Simulation summary

SrCaNi4F12 (space group C2/m) by r2SCAN+rVV10 (remark: doubtful) => effective mass of electrons 6.30 m₀
InAl3As2Sb2 (space group R3m) by MS-PBEl => effective mass of electrons 0.09 m₀
Pb5GeSe6 (space group P-62m) by DFT-HSE06 => effective mass of electrons 0.14 m₀
LaTl5Te4 (space group C2/m) by DFT-PBEsol => effective mass of electrons 0.32 m₀
cobalt antimonate (space group P-31m) by DFT-r2SCAN (remark: not the ground state) => effective mass of electrons 0.29 m₀
BiTe2 (space group C2/m), sheet, 1 layer by PBEsol+D3(BJ) => effective mass of electrons 0.19 m₀
Th2S2SeH2 (space group R-3m) by HSEsol => effective mass of electrons 0.61 m₀
β-tellurium monoiodide (space group C2/m), nanosheet, layer count 2 by HSE06+D3(BJ) => effective mass of electrons 0.34 m₀
BaMgSe2O8 (space group R-3) by DFT-HSE06 => effective mass of electrons 0.50 m₀
CaGa2B2O7 (space group R-3c) by DFT-PBEsol => effective mass of electrons 0.57 m₀
As2O3 (space group C2), sheet, 4 layers by rVV10 => effective mass of electrons 1.25 m₀
Sn3Si3N8 (space group Imm2) by HLE16 => effective mass of electrons 0.24 m₀
BaCuAs (space group P213) by AM05 => effective mass of electrons 0.54 m₀
Hg2Al3GaSe4 (space group Cm) by AK13 (remark: doubtful) => effective mass of electrons 0.53 m₀
tungstenite (tungsten disulfide) (space group P63/mmc) by GFN1-xTB (tight binding) (remark: doubtful) => effective mass of electrons 1.00 m₀
SnPtSe4 (space group C2/m), sheet, 2 layers by rev-vdW-DF2 => effective mass of electrons 0.49 m₀
InGaSe3 (space group C2/m) by HSE06+D3(BJ) => effective mass of electrons 0.16 m₀
La2LuScO6 (space group P-6m2) by DFT-r2SCAN => effective mass of electrons 1.02 m₀
NaTaBr6 (space group C2/m) by rVV10 (remark: doubtful) => effective mass of electrons 1.18 m₀
YCuSe2 (space group P2/m) by DFT-PBEsol => effective mass of electrons 0.27 m₀
TlHfS2Cl (space group P21/m) by DFT-PBEsol (remark: doubtful) => effective mass of electrons 0.76 m₀
Cu2HfSe2S (space group P21/m) by optB88-vdW => effective mass of electrons 0.50 m₀
La2GeI2 (space group R-3m), nanosheet, layer count 3 by r2SCAN+D3(BJ)-ATM => effective mass of electrons 0.31 m₀
Ca5MgTe5S (space group Cm) by DFT-r2SCAN (remark: doubtful) => effective mass of electrons 0.39 m₀